Simulation summary

- Cd3Zn3Se5Te (P3m1): r²SCAN me* 0.11 m_0
- anorpiment (As2S3), at 0.5 GPa: HSE06+D3(BJ) me* 0.70 m_0
- 3R-GaSe, uniaxial [11-20] strain of +1.5%, laterally clamped: rev-vdW-DF2 me* 0.09 m_0 [measured: unstrained GaSe (phase not stated): electron mass 1.6 m_e (along c, indirect-gap conduction band minimum)]
- RbMg4Bi3 (P4/mmm): PBEsol+D3(BJ) me* 0.06 m_0
- C2H6N4Se2 (P21/c), biaxial ε∥ = +1%, (001) plane: HSE06+D3(BJ) me* 2.72 m_0
- C12H4F4Cl2Se2 (P-1), -1% [010] uniaxial strain: rVV10 (remark: doubtful) me* 5.75 m_0
- Al6PAs2Sb3 (Cm): r²SCAN (remark: doubtful) me* 0.35 m_0
- CdZrSi2O7 (C2), -1.5% [100] uniaxial strain: HSE06 me* 0.55 m_0
- CSe2 (P42/mnm), at 1.5 GPa: r2SCAN+D3(BJ) (remark: doubtful) me* 0.75 m_0
- C11H24Cl6Ga2Te2 (P-1): rVV10 me* 1.80 m_0
- C8H4N2S2 (P21/c): LDA (remark: doubtful) me* 7.00 m_0
- Be2SSe (I-42d), biaxial ε∥ = -2%, (100) plane: PBEsol (remark: doubtful) me* 0.35 m_0
- InAl4PAs4 (R3m): r²SCAN me* 0.34 m_0
- paraelectric BaAl2O4, -1.2% [0001] uniaxial strain: MS2 me* 0.45 m_0
- MgTa2O6 (P42/mnm), ε_biax = -4.5% in the (001) plane, all other strains zero: LDA (remark: doubtful) me* 1.01 m_0
- C14H6Br2O2 (P-1), at 8 GPa: r2SCAN+D3(BJ) (remark: doubtful) me* 1.49 m_0
- RbHgTlCl6 (P312): TASK me* 1.88 m_0
- Cd3Mg2Se4Te (R3m): r2SCAN+rVV10 me* 0.15 m_0
- YLiO2 (P63/mmc): PBEsol+U me* 0.49 m_0
- Li2Ga2Se3S (Fmm2): PBEsol me* 0.35 m_0
- CsKNa2Zn4P4 (I4mm): N12 me* 0.15 m_0
- CaAu2GeS2Se2 (C2), biaxial ε∥ = +1.2%, (100) plane: rev-vdW-DF2 me* 0.33 m_0
- 2H-WSe2, +1.12% shear deformation between [11-20] and [1-100]: r2SCAN+rVV10 (remark: doubtful) me* 0.50 m_0
- wurtzite-stannite MgCu2SiSe4, uniaxial [010] strain of +1%, laterally clamped: PBEsol me* 0.12 m_0